When the band of the Ru-O stretch of O bonded to Hf and three Ru (3 modes per cell) at the reacting site after the step Hf(NMe2)4 → Hf(NMe2)3* + NMe2* on Ru(0001) surface with a (2×2) overlayer of O in hcp hollows at 0.25 ML coverage (1.0 nm² supercell) is calculated with PBEsol (remark: such values missed their lab check in r2SCAN+rVV10; the product may have lower forms), the intensity-weighted average harmonic wavenumber is 483 1/cm.

We ran r2SCAN+rVV10 on SrZrO3 (perovskite, 8 f.u. cell, 4 Sn in place of Zr) (unstressed P-1 structure, one quasi-random configuration, a ≤ b ≤ c in pseudocubic notation) (remark: not checked against measurements) and found that its unit cell parameter a is 4.065 angstrom, its b-axis lattice constant is 4.071 angstrom, its unit-cell edge length c is 4.073 angstrom, its V per formula unit is 67.40 Å3, its average bond angle at the anions bridging octahedra is 157.4 degrees and its max. cell-angle deviation from 90° is 0.2 degrees.

We ran r2SCAN+rVV10 on the band of the antisymmetric Si-C stretch of CH3 bonded to Si (mixed with the Al-O stretch of OH bonded to two Al; rock of CH3 bonded to Si; 2 modes per cell) at the reacting site before the step O-SiMe3* + ZnEt2 → O-ZnEt* + SiMe3Et (earlier: SiMe3(NMe2) binds at O-H and loses NMe2 as HNMe2) on OH-terminated α-Al2O3(0001) with 15.3 bridging OH nm⁻² (1.4 nm² supercell) (remark: such values missed their lab check in r2SCAN+rVV10) and found that its intensity-weighted average harmonic wavenumber is 666 1/cm.

When a Ga vacancy near the interface of Al2O3 on As-terminated In0.5Ga0.5As(001) (5.4 Å into the In0.5Ga0.5As from interface 1, the upper As-terminated (001) face of In0.5Ga0.5As against Al2O3, at a site bonded to 4 As) is calculated with HSE06 (remark: one site in one model; one charge is only metastable; the defect moves or rebonds away from this site; this method missed its lab check), the (+3/+1) charge transition level above the VBM of In0.5Ga0.5As is -0.10 eV, the (+3/+1) charge transition level below the CBM of In0.5Ga0.5As is 0.62 eV, the (+3/+1) charge transition level above the VBM of amorphous Al2O3 is 3.97 eV, the E_CBM(a-Al2O3) − ε(+3/+1) is 1.47 eV, the (+2/+1) charge transition level above the VBM of In0.5Ga0.5As is -0.31 eV and the (+2/+1) charge transition level below the CBM of In0.5Ga0.5As is 0.83 eV.

We ran HSE06 on an O atom (bonded to 2 Si at 1.60 Å with an angle of 152°; 2.6 Å from the defect's centre; 2.9 Å into the amorphous SiO2 from the SiO2/HfO2 interface nearest the channel's upper face) at interstitial O (charge 0; 1.1 Å into the amorphous SiO2 from the Si/SiO2 interface at the channel's upper face) in a stack of HfO2/SiO2/Si(001) (remark: one small model of the interface; atoms move off their sites) and found that its IAO-derived net atomic charge q(O) in the ground state is -0.92 e.

When substitutional I at the Ti site 5.1 Å below the Si/Ti-terminated TiSi(210) surface (axes b < c < a) is calculated with BEEF-vdW on rescaled rev-vdW-DF2 geometries (remark: the same calculation in rev-vdW-DF2 missed its lab check on pure metals), the substitutional formation energy E_f (μ_I from gaseous HI minus 1/2 H2, μ_Ti from bulk solid Ti) is 6.58 eV.

When hexafluorobutadiene adsorbed on a free monolayer of WS2 (coverage 0.72 per nm², intact) is calculated with r2SCAN+rVV10, the net QTAIM charge of the adsorbate is -0.03 e and the ΔE_vac on adsorption is -0.06 eV.

We ran LAK + Boltzmann transport with a constant mean free path on VP2 (space group C2/m, no. 12) (r2SCAN-relaxed structure, b < c < a) (remark: not checked against measurements) and found that its Δρ⊥/ρ0 (orbital, averaged over three axes, Bλ = 100 T·nm) is 4.2 %, its Δρ⊥/ρ0 (orbital, averaged over three axes, Bλ = 1000 T·nm) is 99 %, its relative resistivity change from orbital motion in a longitudinal magnetic field, averaged over three axes at Bℓ = 100 T nm is 1.4 % and its relative resistivity change from orbital motion in a longitudinal magnetic field, averaged over three axes at Bℓ = 1000 T nm is 20 %.

When aqueous hydrolysis, with H3PO4 assisting, of the Si-O bond joining Si(C2H5)(CH3)2 and OSiH3 in a silylated-oxide or low-k-film cluster model (direct reaction in 1 M etchant without forming an adduct, 3 extra explicit solvent waters) is calculated with r2SCAN-D4/SMD//B3LYP-D4 (remark: this method missed its lab check), the Gibbs free energy barrier at 25 °C (largest rise from the reactants or any preceding minimum) is 101.7 kJ mol⁻¹ and the log₁₀(k_TST/s⁻¹) per bond (25 °C, [etchant] = 1 M) is -5.0.

When a Li_Ga-As_N pair in wurtzite GaN (charge -1, spin 1/2, about C3v symmetry, nucleus: Ga with 4 N at 1.89 to 1.97 Å, 3.57 Å from the atom with the most spin, mean of 6 alike) is calculated with HSE06 (remark: the isotropic part lacks core polarization), the isotropic hyperfine parameter a(⁶⁹Ga) is -13.5 MHz and the Ga-69 dipolar hyperfine constant A_dip (A∥ = A_iso + 2A_dip) is 0.24 MHz.

We ran CCSD(T)//ωB97X-D3(BJ) on the gas-phase dissociative ionization e⁻ + LaCl2(NEt2) → LaCl2 + NEt2⁺ (rearranged) + 2 e⁻ (remark: not checked against measurements) and found that its thermodynamic threshold energy at 0 K is 8.96 eV.

When a Li_Ga-In_Ga pair in β-Ga2O3 (space group C2/m, no. 12) (charge -2, on the Ga site with 6 O at 1.94 to 2.07 Å, atom: O with 2 Ga at 1.81 to 1.97 Å, 1 Li at 2.10 Å and 1 In at 2.13 Å, 2.1 Å from the defect) is calculated with r2SCAN, the net Bader charge on O in the ground state is -1.31 e and the Δq_Bader(O) relative to the pristine bulk is 0.00 e.

When Sn on N's site in Ta4N5 (space group I4/m) (the lowest of the inequivalent sites) is calculated with optB86b-vdW on r2SCAN geometries (remark: not checked against measurements), the Sn impurity formation energy, referenced to bulk Sn and N2 is 7.01 eV.

We ran DD-PBE0 on HSE06 geometries on a Be_Si-B_Si pair in 4H-SiC (4H polytype, charge 0, spin 1/2, on the hexagonal site of Si and the hexagonal site of Si, about C1 symmetry, nucleus: Si with 4 C at 1.87 to 1.90 Å, 1.87 Å from the atom with the most spin) (remark: the cell is far too small for this state; the isotropic part lacks core polarization) and found that its Fermi-contact hyperfine coupling a for silicon-29 is 8.78 MHz and its axial spin-dipolar term b of the ²⁹Si A-tensor (A∥ = a_iso + 2b) is -0.50 MHz.

We ran PBE0-D3(BJ)//ωB97X-D3(BJ) on the encounter complex for gas-phase conversion of MoHCl3 and SiH4 into MoH2Cl2 and SiH3Cl by ligand exchange (total spin 1) (remark: not checked against measurements) and found that its enthalpy relative to the separated reactants at 298 K is -13.9 kJ mol⁻¹.

When the bond scission of adsorbed Pt(CH3)2(CO)2 that gives Pt(CH2)(CH3)(CO)2* and H* on platinum (111) is calculated with optB88-vdW//rev-vdW-DF2 (remark: this method puts whole depositions too far uphill; a bond is so stretched that an adsorbate may be little more than its pieces; a ligand is bound by another atom than usual), the ΔrE for separately adsorbed species is -0.12 eV.

We ran PBEsol on the band of the symmetric C-H stretch of CH2 bonded to C and three Mo (one mode per cell) at the reacting site before the step Et* + H* → C2H6 (earlier: C2H6 dissociates at a bond to H) on bare Mo(110) surface (1.1 nm² supercell) and found that its mean length of the bonds involved in the stretch is 1.145 angstrom.

We ran r2SCAN on boundary diffusion of Cl along the commensurate (coincidence) Ir(111)/3C-SiC(111) interface, Si termination (commensurate 4:3 interface supercell, rotated 30°, SiC strained 1.9%/1.9%) (remark: this method missed its lab check; an idealized interface) and found that its migration barrier of the Cl_Ir–V_Ir complex in the [-101] direction is 3.67 eV and its migration barrier of the Cl_Ir–V_Ir complex in the [1-21] direction is 3.67 eV.

When 4L GaS (AbbA BccB CaaC AccA stacking) (stacking order: bottom → top, anions: uppercase) is calculated with optB86b-vdW (remark: not checked against measurements), the change in average atomic-site electrostatic potential from layer 1 to layer 2 (numbered from the bottom up) is -8.4 mV, the change in average atomic-site electrostatic potential from layer 2 to layer 3 (numbered from the bottom up) is -15.3 mV and the change in average atomic-site electrostatic potential from layer 3 to layer 4 (numbered from the bottom up) is -7.0 mV.

When the reaction O-H* + SiH(NMe2)3 → O-SiH(NMe2)2* + HNMe2 (first ligand exchange) on monoclinic HfO2(-111) bearing 2.3 terminal OH and 2.3 bridging OH per nm² (hydroxylated) (1.31 nm² surface cell) is calculated with HSE06-D3(BJ)//r2SCAN+rVV10 (remark: r2SCAN+rVV10 missed its lab check on barriers; a higher saddle may lie on the way; other bonds change too; the by-product is still bonded), the transition-state energy relative to the adsorbed products is 0.22 eV.

When polar orthorhombic (Pca21) HfO2 with Ti on 6.25% of the cation sites (clamped to the polar phase's (001) plane at 0% biaxial strain, in its own lowest orientation, one quasi-random Hf30Ti2O64 cell) is calculated with HSE06 on r2SCAN+rVV10 geometries (remark: not checked against measurements), the energy referenced to the polar Pca21 film is 0.0 meV per formula unit.

We ran RPBE//rev-vdW-DF2 on NO adsorbed on Rh(111) precovered with 1.3 hfac per nm² (1.57 nm² cell, hfac: hexafluoroacetylacetonate) (remark: the same calculation in rev-vdW-DF2 missed its lab check on clean surfaces; the clean surface's cell may differ in width) and found that its adsorption energy difference from the bare surface (positive if weaker) is 0.10 eV.

When B trapped at a vacancy of Al in NbAl3 (space group I4/mmm) (the lowest of the inequivalent Al sites, B next to 4 Nb and 8 Al) is calculated with PBEsol on rescaled r2SCAN geometries (remark: not checked against measurements), the binding energy of interstitial boron to the vacancy excluding ZPE (positive for attraction) is 2.06 eV and the vacancy trap binding energy for the boron interstitial (attraction positive, r2SCAN ZPVE included) is 2.14 eV.

We ran binary-encounter-Bethe (BEB) theory on G0W0 levels//ωB97X-D3(BJ) on gaseous RhO3 (name: rhodium trioxide) (remark: not checked against measurements; spin-contaminated) and found that its total ionisation cross section σ_ion for 12 eV electrons is 0.0548 Å², its total ionisation cross section σ_ion for 15 eV electrons is 0.681 Å², its total ionisation cross section σ_ion for 20 eV electrons is 2.42 Å², its total ionisation cross section σ_ion for 30 eV electrons is 5.17 Å², its total ionisation cross section σ_ion for 50 eV electrons is 7.89 Å² and its total ionisation cross section σ_ion for 70 eV electrons is 8.85 Å².